With PET-OMat-S (machine-learned potential), we obtain for InGa6Sb7 (R3m) (remark: without LO-TO splitting) a highest zone-center phonon frequency of 212 cm-1. Calculations on monoclinic C10H2Cl2O2S2 (P2_1/c) (P = 4 GPa) with PET-OMat-S+D3(BJ) (machine-learned potential) (remark: without LO-TO splitting) yield a highest zone-center phonon frequency of 3225 cm-1. With DFT-LDA, we obtain for Sc2FeCo3 (R-3m) (remark: doubtful; without LO-TO splitting) a highest zone-center phonon frequency of 347 cm-1. Calculations on orthorhombic C2H2N2S2 (Pbca) (P = 4.5 GPa) with rVV10 (remark: doubtful: the cells may differ in a second way, such as a distortion that only some of them made, so their differences needn't come from the stated change; without LO-TO splitting) yield a highest zone-center phonon frequency of 3144 cm-1. With PET-MAD-S 1.6 (machine-learned potential), we obtain for Mg2Zn5STe6 (Cm) (remark: without LO-TO splitting) a highest zone-center phonon frequency of 335 cm-1. With r2SCAN meta-GGA, we obtain for a sheet of SnMgSSe (+1.5% biaxial strain in its plane) (remark: without LO-TO splitting) a highest zone-center phonon frequency of 418 cm-1. Calculations on ZrSnPtSe6 (P3m1) with rVV10 (remark: without LO-TO splitting) yield a highest zone-center phonon frequency of 238 cm-1. Calculations on orthorhombic La3Pt2Ge2 (Immm) with GGA-PBEsol (remark: without LO-TO splitting) yield a highest zone-center phonon frequency of 210 cm-1.